At the DFT-r2SCAN level, substitutional Zr on the Ti site (Zr_Ti) in La₃TiSb₅ (lanthanum titanium antimonide) [P6₃/mcm] (1 in 4) shows a density of electronic states g(E) within roughly 0.4 eV on either side of the Fermi level of 0.307 states/eV per atom.

At the HISS level, a (100) slab of Mn₃Ga₂Al₂ intermetallic (about 8 Å thick (on the ordered crystal's own axes), with Sn for the outermost Al) shows a density of electronic states g(E) within roughly 0.2 eV on either side of the Fermi level of 0.352 states/eV per atom, a spin polarization near EF of -22.88 % and a maximum site-projected spin moment of 3.980 μ_B.

At the DFT-r2SCAN level, substitutional Sc on the Zr site (Sc_Zr) (12-fold site) in Zr₅Te₄ (zirconium telluride) [I4/m] (1 in 15) shows a density of electronic states g(E) within roughly 0.4 eV on either side of the Fermi level of 0.683 states/eV per atom.

According to DFT-r2SCAN, the (001) surface of LaPd₄Sn₂ intermetallic [P4₂/mnm] (8.5 Å film) has a work function of 4.29 eV.